{"compound": "Si-N scission by HO2⁻(aq) (no O-O scission in the anion, SiCN modeled as the cluster Si(CH3)(NH2)2-NHSiH3)", "system": "plus 3 explicit H2O, etchant conc. 1 M, proceeding associatively", "method": "PBE0-D3(BJ)/SMD//B3LYP-D4", "remark": "this method missed its lab check; in ωB97M-V/SMD it lies below a neighboring minimum, so is no barrier from that side", "G_rel of the 3rd TS (Si-N bond-breaking step, T = 25 °C, zero at isolated reactants) [kJ mol⁻¹]": 66.2}
{"compound": "ligand-exchange pathway from ZrF4 + BCl3 to ZrClF3 + BCl2F in the gas phase", "method": "transition-state theory with Eckart tunneling on ωB97M-V//ωB97X-D3(BJ)", "remark": "not checked against measurements; overstated, as the saddle lies below the reactants", "log₁₀ reaction probability per collision (100 °C, high-pressure limit)": -2.8, "log₁₀ reaction probability per collision (200 °C, high-pressure limit)": -3.1, "log₁₀ reaction probability per collision (300 °C, high-pressure limit)": -3.3, "log₁₀ reaction probability per collision (400 °C, high-pressure limit)": -3.4}
{"compound": "silicon-rich hydrogenated amorphous silicon nitride (SiN:H) with 13% H (modelled as Si52N56H16)", "system": "reaction Si-Si + H2 → Si-H + H-Si of one molecule with one Si-Si bond, at one 2.26 Å bond picked for a low transition state, with the attacked Si bonded to 3 N and 1 Si, and the leaving Si to 3 N and 1 Si at angles of 96°, 109° and 122° to the bond", "method": "r2SCAN on r2SCAN+rVV10 geometries", "remark": "the same calculation in r2SCAN+rVV10 missed its lab check on reaction energies; the glass is a bond-switching model", "net reaction energy E_rxn (reference: molecule in vacuum and empty glass matrix, negative values favorable) [eV]": -0.08}
{"compound": "an extra Mn atom in amorphous Al2O3", "system": "charge +1, Fermi level at mid-gap, mean over cells' lowest sites", "method": "PBEsol on r2SCAN geometries", "remark": "not checked against measurements; a learned potential made the glass; charge or spin leaves the guest in some cells", "solution energy referenced to bulk Mn [eV]": 1.74, "solution energy relative to a free Mn atom [eV]": -2.81}
{"compound": "mono-H-terminated Ge(111), one H per top-layer Ge", "system": "etch step (*Ge)GeCl3 + Cl(g) → *Ge• + GeCl4(g) (Cl• breaking the last Ge-Ge back bond; once the site has reacted with 2 HCl), periodic surface cell, 1.25 nm² in area", "method": "r2SCAN+rVV10", "remark": "this method missed its lab check on barriers; a barrierless path may exist; semilocal DFT tends to lower or remove radicals' barriers", "ΔE‡ relative to the adsorbed state [eV]": 0.24}
{"compound": "TiO2(001) (anatase, hydroxylated, terminal OH at 4.7 nm⁻²)", "system": "C atom (bonded to N and 2 C; C-N 1.35 Å, C-C 1.40 to 1.41 Å) of intact adsorbed benzotriazole, θ = 0.78 nm⁻²", "method": "r2SCAN ΔSCF on r2SCAN+rVV10 geometries", "remark": "not checked against measurements; the real surface's full reconstruction is left out", "core-level C 1s binding-energy shift (relative to C bonded to N and 2 C in gaseous benzotriazole, 1.36, 1.39 and 1.41 Å from its heavy neighbours) [eV]": -0.07, "initial-state part of the C 1s shift (relative to C bonded to N and 2 C in gaseous benzotriazole, 1.36, 1.39 and 1.41 Å from its heavy neighbours) [eV]": 1.05, "final-state (screening) part of the C 1s shift (relative to C bonded to N and 2 C in gaseous benzotriazole, 1.36, 1.39 and 1.41 Å from its heavy neighbours) [eV]": -1.12}
{"compound": "substoichiometric polar Pca2_1 HfO2 with uncompensated oxygen vacancies occupying 3.12% of the O sublattice", "system": "biaxially strained (+2%) (001) film, Hf32O62 cell, single-domain reversal with O anions crossing the cation planes, through the Pbcm structure", "method": "LDA", "remark": "not checked against measurements", "activation barrier for ferroelectric switching [meV per formula unit]": 122.9, "end-point energy difference of the switching path (final minus initial) at fixed dopant arrangement [meV per formula unit]": 0.0, "P_s = ΔP/2 along the c axis [μC cm⁻²]": 66.4}
{"compound": "Ni2Al3", "space_group": "P-3m1, No. 164", "system": "Sc diffusing by the vacancy mechanism, Sc_Ni + V_Ni start, lowest-energy pair with Sc on the Al site, rich limits from the elemental phases or spontaneous vacancy formation, competing phases ignored", "method": "r2SCAN", "remark": "this method missed its lab check; may not be converged with the cell's size; an upper bound; diffusion in real samples may be far faster", "E_a for diffusion, equilibrium c_v, Ni-rich [eV]": 2.97, "E_a for diffusion, equilibrium c_v, Al-rich [eV]": 1.38}
{"compound": "amorphous Ga-Zn oxide (Ga:Zn = 5:1)", "system": "O atom (bonded to 2 Ga and 1 Zn; 2.24 Å from the defect) at interstitial H (charge +1; as a hydroxyl; nearest metals Ga at 2.3 Å, Zn at 2.3 Å, Ga at 2.6 Å, Ga at 2.7 Å and Ga at 2.8 Å)", "method": "r2SCAN", "remark": "such values missed their lab check; a learned potential made the glass; includes a lasting rearrangement of the glass", "C_Q(¹⁷O) [MHz]": 4.53, "quadrupolar asymmetry": 0.80}
{"compound": "α-cristobalite SiO2(101) surface with 4.9 single silanol groups per nm²", "system": "surface O atom (bonded to Si, and to Hf of the adsorbate; 0.4 Å below the adsorbate-free surface's top heavy atom) beside the adsorbed product of the step O-Hf(NEtMe)3* + HCOOH → O-Hf(NEtMe)2(O2CH)* + HNEtMe (earlier: Hf(NEtMe)4 binds at O-H and loses NEtMe as HNEtMe), θ = 0.61 nm⁻²", "method": "HSE06 ΔSCF on r2SCAN+rVV10 geometries", "remark": "its lab check passed, but had no case like this; the product may have lower forms", "O 1s BE (vs. E_vac of the adsorbate-free surface, one-point calibration to experiment) [eV]": 536.75, "O 1s chemical shift referenced to the substrate's own O 1s line [eV]": -1.20}
{"compound": "H-terminated Si(100)-(2×1) with one H per dimer atom", "system": "reaction Si-H* + Si3H8 → Si-SiH2(SiH3)* + SiH4 (ligand exchange on a hydrogen-ended surface), simulation box cross-sectional area: 1.18 nm2", "method": "HSE06-D3(BJ)//r2SCAN+rVV10 with a ωB97M-V cluster correction", "remark": "not checked against measurements", "adsorption energy E_ads of the reactant (negative = exothermic) [eV]": -0.63, "final-state energy with the by-product desorbed, referenced to the isolated reactants [eV]": -0.52, "ΔE_rxn from separated reactants to products still adsorbed on the surface [eV]": -0.75, "E_des of the gas-phase product [eV]": 0.23}
{"compound": "Sr/Hf co-substituted wurtzite AlN with cation-site fractions of 8.33% Sr and 8.33% Hf", "system": "stress-free, one Al40Sr4Hf4N48 SQS, homogeneous ferroelectric reversal along the path through the layered-hexagonal nonpolar reference", "method": "LDA", "remark": "the same calculation in r2SCAN+rVV10 missed its lab check; real films switch at far lower fields", "homogeneous-switching coercive field from the path's steepest slope, forward [MV/cm]": 31.1, "theoretical intrinsic coercivity from the steepest slope of the polarization-reversal path, backward [MV/cm]": 25.1}
{"compound": "one Ge interstitial in carbon-doped oxide (SiCOH) with a methyl-to-Si ratio of 1/3", "system": "q = 0 e, averaged over the simulation cells", "method": "r2SCAN", "remark": "not checked against measurements; the glass is a bond-switching model", "migration barrier over 10 Å from the lowest-energy site [eV]": 2.74}
{"compound": "underdense amorphous InGaZnO4 of density 5.53 g/cm³", "system": "Zn atom (bonded to 4 O; to 5 O without the defect; 3.73 Å from the defect) at an O vacancy with one H 2.5 Å away (charge -1; as H on metal; the missing O was bonded to 4 In; the metals nearest to the vacant site are In at 1.9 Å, In at 2.0 Å, In at 2.5 Å, In at 2.7 Å and Ga at 3.6 Å)", "method": "LAK on r2SCAN geometries", "remark": "such values missed their lab check; a learned potential made the glass; metals trap two of the electrons, and in HSE06 such forms are almost never as stable as charge +1; includes a lasting rearrangement of the glass", "electric quadrupole interaction constant C_Q(⁶⁷Zn) [MHz]": 13.2}
{"compound": "beta-Si3N4", "space_group": "P63/m", "system": "Sr on Si's site, charge -2, Sr relaxed off the site, like an interstitial beside a vacancy, no free-carrier scattering, 1e20 defects/cm³, averaged over directions", "method": "HSE06 (partly with r2SCAN force constants) + T-matrix and Boltzmann transport", "remark": "the same calculation in r2SCAN missed its lab check on dopants that give free carriers; the defect's scattering is probably a little low; this method makes the pure crystal's conductivity far too high", "Δ(1/κ) at 300 K [m K/kW]": 11}
{"compound": "Ir(CH2CHCH2)(CO)3* dissociation to Ir(CH2CCH2)(CO)3* + H* on O/Ir(111) with 7.4 O atoms/nm²", "system": "slab area 1.61 × 10⁻¹⁴ cm² per cell", "method": "rev-vdW-DF2", "remark": "the barrier may be far too high, as the path may not begin at the reactant's lowest pose", "stretched C-H bond length in the TS geometry (bond breaking) [Å]": 1.47, "magnitude of the TS imaginary frequency with the slab atoms held fixed [cm^-1]": 562, "q_ads(TS), net Bader charge [e]": -0.14, "ZPE correction to E_a,fwd [eV]": -0.16}